DFT results

formula  symmetry  case  functional  result
tetragonal AuCu3Al2(0 0 1)  I4_1/amd, no. 141  slab thickness = 11.5 Å  BEEF-vdW  theoretical electronic band gap 0.00 eV
monoclinic TaNb2C3  C2/m, no. 12  P_C (site 1 of 2), 1 out of 18  r2SCAN+rVV10  electronic DOS in a window of about ±0.4 eV centered on the Fermi energy 0.336 states/eV per atom
hexagonal FeCo5  P-62m, no. 189  Ru_Fe, 1 out of 6  DFT (r2SCAN)  a 4.296 Å; c lattice constant 4.096 Å; mean distance between the dopant and its 12 nearest neighbours 2.520 Å; ΔV_atom/V_atom 1.095 %
monoclinic BiSb3Se6(0 1 0)  P2_1/m, no. 11  slab thickness = 8.0 Å  HISS+SOC  E_vac − E_CBM 4.15 eV